Calculated properties

| crystal | case | functional | remark | result |
|---|---|---|---|---|
| hydroxylated hexagonal La2O3(0001), with 10.0 OH per nm² | surface O atom (bonded to 3 La, and to Al of the adsorbate; 0.7 Å below the adsorbate-free surface's top heavy atom) beside the adsorbed product of the step O-AlMe(OiPr)* + H2O → O-Al(OH)(OiPr)* + CH4 (earlier: AlMe2(OiPr) monomer binds at O-H and loses Me as CH4), coverage 0.83 per nm² | r2SCAN ΔSCF on r2SCAN+rVV10 geometries | its lab check passed, but had no case like this; one of several forms of this termination; the surface is metastable, as it has a lower form; the substrate's O line converged slowly; the product may have lower forms; a little less sure, as it converged slowly | oxygen 1s core-electron binding energy shift (ΔCEBE) from the same level in the substrate 0.88 eV; relaxation contribution to the O 1s chemical shift with respect to the substrate peak 0.70 eV |
| MgO | V_O–Li_Mg, charge +1, atom: O with 5 Mg at 2.03 to 2.13 Å and 1 Li at 2.15 Å, 2.1 Å from the defect | PBEsol ΔSCF on r2SCAN geometries | such values missed their lab check | O 1s binding energy shift with respect to the pristine bulk 0.09 eV |
| amorphous ternary oxide containing indium and zinc in a mole ratio of 2 to 1 | O atom (neighbours Zn at 2.05 Å (which has 4 O), In at 2.09 Å (5 O), In at 2.22 Å (6 O), In at 2.22 Å (6 O); 3.5 Å from the defect) at an O vacancy holding one H (charge -1; as H on metal; the missing O was bonded to 2 In and 1 Zn; nearest metals In at 1.4 Å, In at 2.0 Å, Zn at 3.1 Å, Zn at 3.2 Å and In at 3.7 Å) | LAK ΔSCF on r2SCAN geometries | not checked against measurements; a learned potential made the glass; metals trap two of the electrons, and in HSE06 such forms are almost never as stable as charge +1; includes a lasting rearrangement of the glass; without the cell's charged background, about 0.2 eV higher per unit of positive charge | O 1s core-level binding energy shift relative to the O average in the defect-free film 0.08 eV |
| amorphous In-Ga-Zn oxide (In:Ga:Zn = 1:2:1) | O atom (neighbours Ga at 1.85 Å (which has 4 O), In at 2.01 Å (5 O), In at 2.09 Å (5 O)), defect-free, quenched sample 5 | r2SCAN ΔSCF | not checked against measurements; a learned potential made the glass | O 1s core-level binding energy shift relative to the O average in the defect-free film -0.62 eV |
| amorphous In₃GaZn₂O₈ with an amorphous HfO₂ overlayer | O atom (bonded to 1 H at 0.99 Å, 1 Zn at 2.17 Å, 1 In at 2.18 Å and 1 Hf at 2.28 Å; bonded to the added H; 0.5 Å into the amorphous In3GaZn2O8 from the interface) at an O vacancy with added 2 H (charge +2; 0.4 Å into the amorphous In3GaZn2O8 from the interface) in a stack | HSE06 ΔSCF | atoms' shifts narrowly missed their lab check; one small model of the interface | O 1s CLS vs. the same atom with the defect absent 2.39 eV |
| hydroxylated anatase TiO2(001), with 4.7 terminal OH per nm² | O atom (in C2H4O; bonded to C, and to Ti of the surface) of reacted MeCHO (turned into C2H5O2 (with OH from the slab, on Ti)), coverage 0.78 per nm² | PBEsol ΔSCF on r2SCAN+rVV10 geometries | not checked against measurements; the real surface's full reconstruction is left out; other products may be lower | core-level O 1s binding-energy shift (relative to O bonded to C in gaseous MeCHO) -1.98 eV |
| hydroxylated (11̄02)-oriented α-Al₂O₃ slab with 4.1 singly coordinated and 4.1 bridging OH groups per nm² | O atom (in C5H7O2; bonded to C, and to Al of the surface; accepting an H bond from O; O-C 1.28 Å, O-surface Al 1.99 Å) of reacted acetylacetone (enol) (split into C5H7O2 (on Al) and H (on O)), surface coverage 0.82 nm⁻² | HSE06 ΔSCF on r2SCAN+rVV10 geometries | not checked against measurements; other products may be lower | O 1s binding energy minus that of O bonded to C in gaseous acetylacetone 0.05 eV |
| SiO₂ on (110) silicon | added O atom (bonded to 2 Si at 1.62 Å with an angle of 136°; 0.3 Å into the Si from the interface) at interstitial O (charge 0; 0.3 Å into the Si from the interface) in a stack | HSE06 ΔSCF | atoms' shifts narrowly missed their lab check; one small model of the interface; includes this model's interface dipole | O 1s core-level shift with respect to the mean binding energy in the interior of a-SiO₂ without the defect -1.22 eV |
| α-cristobalite SiO₂(101) slab with single (Q3) silanols at a coverage of 4.9 nm⁻² | O atom (in Cl2HO3Si; bonded to H and O; accepting an H bond from O, donating an H bond to O) of the adsorbed product of the step O-SiHCl2* + O3 → O-SiCl2(OOOH)* (earlier: SiHCl3 binds at O-H and loses Cl as HCl), surface coverage 0.61 nm⁻² | HSE06 ΔSCF on r2SCAN+rVV10 geometries | not checked against measurements; the product may have lower forms; less sure, as electrons probably drifted into a level that the hole pulls down | O 1s core-electron binding energy shift (ΔCEBE) relative to O bound to O in an isolated O₃ molecule -1.93 eV |
| a-Si₂N₂O with 1.7 NH₂/nm², 3.4 OH/nm² and 3.4 NH/nm² | O atom (bonded to C, and to Si of the surface; accepting an H bond from O) of intact adsorbed MeCHO, surface coverage 0.85 nm⁻² | PBEsol ΔSCF on r2SCAN+rVV10 geometries | not checked against measurements; one small patch, and a learned potential made the glass; the surface is metastable, as it has a lower form; at best metastable, as a reacted form is lower | core-level O 1s binding-energy shift (relative to O bonded to C in gaseous MeCHO) -1.51 eV |
| amorphous ternary oxide containing indium and gallium in a mole ratio of 1 to 5 | O atom (of a hydroxyl; neighbours Ga at 1.93 Å (which has 4 O), Ga at 2.03 Å (5 O), In at 2.46 Å (6 O); H at 0.997 Å; 1.0 Å from the defect) at interstitial H (charge +1; as a hydroxyl; nearest metals Ga at 2.5 Å, In at 2.6 Å, Ga at 2.6 Å, Ga at 2.7 Å and In at 2.8 Å) | HSE06 ΔSCF on r2SCAN geometries | a learned potential made the glass; without the cell's charged background, about 0.2 eV higher per unit of positive charge | O 1s core-level binding energy shift relative to the O average in the defect-free film 1.90 eV |
| amorphous In-Ga-Zn-O (In:Ga:Zn = 3:1:2) | hydroxyl's O at an O vacancy holding two H (charge +2) | r2SCAN ΔSCF | a learned potential made the glass; without the cell's charged background, about 0.2 eV higher per unit of positive charge; some sites include a lasting rearrangement of the glass | mean O 1s core-level binding-energy shift over 7 sites (relative to the O mean in the defect-free film) 1.46 eV; XPS binding-energy shift of O 1s from the oxygen average in the defect-free film (lowest value among 7 sites) 1.20 eV; shift in O 1s core-electron binding energy (ΔCEBE) from the O average of the film without defects, maximum of 7 sites 2.10 eV |
| amorphous In-Ga-Zn oxide (In:Ga:Zn = 1:1:4) | O atom (neighbours Ga at 1.81 Å (which has 4 O), Zn at 1.86 Å (4 O), Zn at 1.93 Å (4 O)), defect-free, quenched sample 6 | r2SCAN ΔSCF | not checked against measurements; a learned potential made the glass | O 1s core-level binding energy shift relative to the O average in the defect-free film 0.13 eV |
| amorphous HfO2 between TiN(001) electrodes | O atom (bonded to 3 Hf at 2.04 to 2.28 Å; 3.4 Å from the defect's centre; 5.2 Å into the amorphous HfO2 from the electrode's outer plane) at N on O's site (2.4 Å into the amorphous HfO2 from the electrode's outer plane) in a stack | r2SCAN ΔSCF | atoms' shifts narrowly missed their lab check; one small model of the interface; the stack has a lower, rebuilt form; includes a wider rearrangement of the stack; the shift's zero is unsure by a few tenths of an eV | O 1s CLS vs. the mean BE 3–5.5 Å from the metal in defect-free a-HfO₂ -0.12 eV |
| amorphous In₃GaZn₂O₈ with an amorphous Al₂O₃ overlayer | O atom (bonded to 3 Al at 1.79 to 1.92 Å; 2.7 Å from the defect's centre; 5.4 Å into the amorphous Al2O3 from the other interface) at an O vacancy with added F (charge +1; 5.1 Å into the amorphous Al2O3 from the interface) in a stack | HSE06 ΔSCF | atoms' shifts narrowly missed their lab check; one small model of the interface | O 1s core-level shift with respect to the mean binding energy in the interior of a-Al₂O₃ without the defect 0.87 eV |
| amorphous ternary oxide containing indium and zinc in a mole ratio of 1 to 1 | O atom (neighbours Zn at 1.98 Å (which has 4 O), Zn at 2.00 Å (4 O), In at 2.10 Å (4 O), In at 2.39 Å (6 O)), non-defective cell, melt-quench realization 6 | r2SCAN ΔSCF | not checked against measurements; a learned potential made the glass | O 1s core-level binding energy shift relative to the O average in the defect-free film 0.41 eV |
| clean NiSi(010) (Pnma setting, b the shortest axis) | O atom (bonded to C and Ti, and to Ni of the surface) of intact adsorbed Ti(OiPr)4, surface coverage 0.44 nm⁻² | RPBE ΔSCF on r2SCAN+rVV10 geometries | not checked against measurements; the thin slab distorts; the surface is metastable, as it has a lower form; partly dissociated, with a bond stretched by over 18% | core-level O 1s binding-energy shift (relative to O bonded to C and Ti in gaseous Ti(OiPr)4, after adding the adsorbate-free surface's work function) -0.26 eV |
| baddeleyite-type HfO₂ | Nᵢ–Ta_Hf, charge 0, on the O site with 3 Hf at 2.04 to 2.14 Å, atom: O with 1 N at 1.49 Å, 1 Ta at 2.02 Å and 2 Hf at 2.18 to 2.67 Å, part of the defect | r2SCAN ΔSCF | such values missed their lab check | O 1s BE shift referenced to the mean over O sites in the pristine host 1.38 eV; initial-state component of the O 1s XPS chemical shift, referenced to the mean of all oxygen sites in the defect-free crystal 1.54 eV; ΔE_B(O 1s) due to final-state effects (vs. site-averaged O in the pristine host) -0.16 eV |
| Mo(110)–amorphous SiO₂–Mo(110) junction with O added at an areal density of 1.8 nm⁻² | O atom (bonded to 2 Si at 1.62 Å and 1 La at 2.91 Å; bonded to the added La; 3.8 Å into the amorphous SiO2 from the electrode's outer plane) at La on Mo's site (1.6 Å into the amorphous SiO2 from the electrode's outer plane) in a stack | LAK ΔSCF on r2SCAN geometries | atoms' shifts narrowly missed their lab check; one small model of the interface; the stack has a lower, rebuilt form; includes a wider rearrangement of the stack; atoms move off their sites | O 1s CLS vs. the same atom with the defect absent 0.67 eV |
| amorphous In-Zn oxide (In:Zn = 1:5) | O atom (neighbours Zn at 1.88 Å (which has 3 O), Zn at 1.90 Å (4 O), Zn at 1.92 Å (4 O); 3.35 Å from the defect) at an O vacancy (charge 0; the missing O was bonded to 4 Zn; nearest metals Zn at 1.6 Å, Zn at 1.7 Å, Zn at 1.8 Å, Zn at 2.0 Å and Zn at 3.4 Å) | HSE06 ΔSCF on r2SCAN geometries | not checked against measurements; a learned potential made the glass | O 1s core-level binding energy shift relative to the O average in the defect-free film -0.62 eV |
| amorphous In-Ga-Zn-O (In:Ga:Zn = 2:3:1) | O atom (neighbours Zn at 1.95 Å (which has 5 O), In at 2.10 Å (6 O), In at 2.22 Å (5 O), In at 2.35 Å (6 O); 2.48 Å from the defect) at interstitial H (charge -1; as H on metal; nearest metals In at 1.9 Å, In at 2.0 Å, Ga at 3.0 Å, Ga at 3.2 Å and In at 3.4 Å) | HSE06 ΔSCF on r2SCAN geometries | not checked against measurements; a learned potential made the glass; the structure isn't a minimum in HSE06; usually not the lowest form at this charge; without the cell's charged background, about 0.2 eV higher per unit of positive charge | O 1s core-level binding energy shift relative to the O average in the defect-free film -0.53 eV |
| amorphous HfO2 on monolayer WSe2 | O atom (bonded to 3 Hf at 1.99 to 2.18 Å; 3.2 Å from the defect's centre; 6.3 Å into the amorphous HfO2 from the other interface) at an O vacancy (charge +2; 6.4 Å into the amorphous HfO2 from the interface) in a stack | HSE06 ΔSCF on HSE06+D3(BJ) geometries | atoms' shifts narrowly missed their lab check; one small model of the interface; includes a wider rearrangement of the stack; an unsure alignment; atoms move off their sites; the defect has rebonded away from its first site | O 1s core-level shift with respect to the mean binding energy in the interior of a-HfO₂ without the defect 0.51 eV |
| amorphous InGa₃Zn₂O₈ with an amorphous HfO₂ overlayer | O atom (bonded to 3 Hf at 2.02 to 2.29 Å; 2.1 Å from the defect's centre; 5.6 Å into the amorphous HfO2 from the other interface) at an O vacancy (charge +2; 5.8 Å into the amorphous HfO2 from the interface) in a stack | r2SCAN ΔSCF on HSE06 geometries | atoms' shifts narrowly missed their lab check; one small model of the interface | O 1s core-level shift with respect to the mean binding energy in the interior of a-HfO₂ without the defect 0.47 eV |
| ZnO | In_Zn–Ag_Zn, charge 0, atom: O with 2 Zn at 1.94 Å, 1 In at 2.03 Å and 1 Ag at 2.37 Å, 2.0 Å from the defect | HSE06 ΔSCF on r2SCAN geometries | such values missed their lab check | O 1s binding energy shift with respect to the pristine bulk -0.17 eV |